Calculated properties

pristine Mo(110) after an uptake of 7.2 N atoms nm⁻², recoil ejection of N from the surface, outermost N atom with 3 N-Mo bonds to the surface, recoil along the outward surface normal, 0.84 nm² cell, 0 K | r2SCAN molecular dynamics (remark: not checked against measurements) | outward kinetic energy left to the N once it has escaped (estimated after a recoil of 6.784 eV) 0.14 eV | outward kinetic energy left to the N once it has escaped (estimated after a recoil of 9.226 eV) 2.71 eV